First-principles data

solvated second intermediate (INT2) in F⁻ cleavage of the Si-Si bond of cluster Si(OH)3-SiH2SiH3 (Si model) in aqueous solution, 3 further explicit waters, etchant at 1 mol/L, associative path; at this point: with the bond broken and a new group on the center
functional: ωB97M-V/SMD//B3LYP-D4
intrinsic atomic orbital charge on the central Si: 1.98 e
intrinsic atomic orbital charge on the leaving Si: -0.34 e
Si-F Wiberg bond order (new bond): 0.61

second intermediate along the pathway by which HF breaks the Si–Ge bond of Si(GeH3)(OH)2-GeH3 (a cluster representing SiGe) in water, 2 further explicit waters, etchant at 1 mol/L, associative path; at this point: with the bond broken and a new group on the center
functional: ωB97M-V/SMD//B3LYP-D4
intrinsic atomic orbital charge on the central Si: 1.60 e
intrinsic atomic orbital charge on the leaving Ge: -0.33 e
Si-F Wiberg bond order (new bond): 0.61

second intermediate in the aqueous cleavage of the Si-Si bond of Si(NH2)3-SiH3 (a cluster model of silicon-rich nitride) by water, 3 further explicit waters, in pure water, associative path; at this point: with the bond broken and a new group on the center
functional: ωB97M-V/SMD//B3LYP-D4
intrinsic atomic orbital charge on the central Si: 1.83 e
intrinsic atomic orbital charge on the leaving Si: -0.23 e
Si-O Wiberg bond order (new bond): 0.78